First-principles data

Formula & Case & Method & Remark & ω_harm (intensity-weighted mean) [1/cm] & ν̃_harm with H replaced by ²H [1/cm] \\
\hline
amorphous SiO2 surface model (OH coverage = 4.1 nm⁻²) & band of the bend of CH bonded to two C and Hf (the 5th highest in wavenumber of 6 such; 2 modes per cell) at the reacting site before the step O-H* + (O)2Hf(C5H5)(NMe2)* → (O)3Hf(C5H5)* + HNMe2 (earlier: HfCp(NMe2)3 binds at O-H and loses NMe2 as HNMe2, then the grafted group loses NMe2 as HNMe2 to another O-H), 1.5 nm² per periodic cell & r2SCAN+rVV10 & such values missed their lab check in r2SCAN+rVV10; one small patch, and a learned potential made the glass & 923 & 749 \\